First-principles data

* hexagonal OsTh$_{2}$Si$_{3}$ [P6/mmm]: r2SCAN meta-GGA mass per unit volume 9.89 g/cm³, atomisation energy per atom 6.46 eV per atom, DOS(E$_{F}$) 0.33 per eV per atom
* KNiH3 [P63/mmc]: r2SCAN+rVV10 total magnetic moment per atom 0.00 μ_B/atom
* tetragonal Co$_{2}$PO$_{4}$F [I4$_{1}$/amd]: r2SCAN+U total magnetic moment per atom 0.00 μ_B/atom
* monoclinic KOs$_{2}$O$_{6}$H [Cc]: r2SCAN+rVV10 highest magnetic moment on any atom 0.98 Bohr magnetons, saturation magnetization 0.00 T, energy change from FM to the most stable non-FM ordering -112 meV per magnetic atom
* cubic IrScTe [F$\bar{4}$3m]: r2SCAN+rVV10 mass per unit volume 9.78 g/cm³, formation energy ΔE$_{cp}$ relative to the most competing phases 78 meV per atom, atomisation energy per atom 5.78 eV per atom
* trigonal Al$_{2}$Be$_{18}$SiC$_{11}$ [P$\bar{3}$m1]: r2SCAN meta-GGA enthalpy of formation -0.26 eV per atom
* monoclinic Pb$_{2}$TlKS$_{3}$ [P2$_{1}$/m]: a learned potential, which relaxed it where DFT didn't relaxed volume (MLIP only) 28.25 Å³ per atom, energy of formation from structural optimisation using only a machine-learning force field -0.633 eV per atom, energy relative to competing phases after MLIP-only relaxation 6 meV per atom
* CoGeF8 [P-1]: r2SCAN+U mass per unit volume 3.87 g/cm³, formation energy ΔE$_{cp}$ relative to the most competing phases -1 meV per atom
* hexagonal CuYbSi [P6$_{3}$/mmc]: r2SCAN meta-GGA incompressibility 81 GPa
* monoclinic NaErS$_{2}$O$_{8}$ [P2$_{1}$/m]: r2SCAN0 (remark: 4f levels left out) theoretical E$_{gap}$ 8.98 eV
* Rb2PdSb2 [Cmcm], no spin: r2SCAN+rVV10 mass per unit volume 4.73 g/cm³, atomisation energy per atom 2.78 eV per atom, DOS(E$_{F}$) 0.418 per eV per atom
* orthorhombic Ga$_{2}$RhMg$_{3}$Ho$_{3}$H [Amm2]: r2SCAN meta-GGA (remark: 4f moments left out) total magnetic moment per atom 0.00 μ_B/atom